DFT results

DFT-r2SCAN run on tetragonal Mo5CrSi2 in P-4m2 finished: formation enthalpy = -0.27 eV per atom
DFT-r2SCAN run on monoclinic LiSb3O8 in P21/c finished: formation enthalpy = -1.66 eV per atom
DFT-r2SCAN run on Ti5Au6Al in Immm finished: formation enthalpy = -0.45 eV per atom
DFT-r2SCAN run on Ni8PdS8 in Fm-3m finished: formation enthalpy = -0.45 eV per atom